Calculated properties

At the PBEsol ΔSCF on r²SCAN+rVV10 geometries level, a surface Mo atom (bonded to 2 O and 10 Mo, and to Cl of the adsorbate; 1.1 Å below the adsorbate-free surface's top heavy atom) beside reacted BCl3 (split into BCl2 (on Mo and O) and Cl (on Mo)) on Mo(110)-(2×1) with 0.5 ML of O in threefold hollow sites (adsorbed at a surface density of 0.89 × 10¹⁴ per cm²) (remark: its lab check passed, but had no case like this; other products may be lower) shows a core-level Mo 3d5/2 binding energy (from the Fermi level, calibrated to one measured line) of 228.29 eV and a core-level Mo 3d5/2 binding-energy shift (relative to the substrate's own line) of 0.40 eV.